How well do first-principles methods describe TaS2 (P63/mmc)?

Density. Experiment gives 6.93 g/cm³ (2s, x-ray) and 6.86 g/cm³ (hexagonal). Calculations give 6.61 g/cm³ with r²SCAN, 6.36 g/cm³ with r2SCAN+rVV10, 6.01 g/cm³ with PBE and 7.61 g/cm³ with LDA.